DFT results

crystal & space group & functional & remark & heat of formation [eV/atom] & experimental value \\
\hline
rhombohedral arsenic triiodide & R$\bar{3}$ & PBE+D3 & - & -0.50 & formation enthalpy -58 kJ/mol (298 K) \\
cubic IrCu$_{2}$Ti & F$\bar{4}$3m & SevenNet-0 (machine-learned potential) & - & -0.35 & - \\
WVS2Te2 & P-6m2 & rev-vdW-DF2 & - & -0.55 & - \\
WMoS3Se & Cm & LDA & doubtful: it includes the strain energy of another functional's geometry & -1.09 & - \\